Within r2SCAN, CoNiSi<sub>2</sub> in #123 is found to have a density of states within about 0.2 eV of the Fermi level of 0.482 states/eV per atom and a mean Fermi velocity of 4.240 10⁵ m/s.
Within PBEsol+D3(BJ), In<sub>2</sub>PSb in #156 (+1% (0001) biaxial strain) is found to have a density of states within about 0.2 eV of the Fermi level of 0.052 states/eV per atom.
Co<sub>2</sub>FePd in #123 (fixed FeCo<sub>2</sub>Ni cell) was studied in PBEsol, where its density of states within about 0.2 eV of the Fermi level equals 0.940 states/eV per atom, its mean Fermi velocity equals 3.241 10⁵ m/s, its spin polarisation near the Fermi level equals -38.08 %, its largest spin moment on one atom equals 2.557 μB, its Drude plasma energy (mean over directions) equals 6.483 eV and its Drude plasma energy (in the basal plane) equals 6.453 eV.
Within PW91, NbO<sub>6</sub>Sr<sub>2</sub>Ti in #123 (+1% (001) biaxial strain) is found to have a density of states within about 0.2 eV of the Fermi level of 0.218 states/eV per atom.